With LAK on r2SCAN geometries, we obtain for a Zn atom (bonded to 4 O; 2.78 Å from the defect) at an O vacancy (charge +2; the missing O was bonded to 2 In and 1 Zn; nearest metals Zn at 2.0 Å, In at 2.5 Å, In at 2.6 Å, Zn at 2.8 Å and Zn at 3.0 Å) in amorphous InGaZnO4 generated with a cooling rate of 270 K/ps (remark: such values missed their lab check; a learned potential made the glass; includes a lasting rearrangement of the glass) a ⁶⁷Zn quadrupole coupling C_Q (eQV_zz/h) of 26.3 MHz.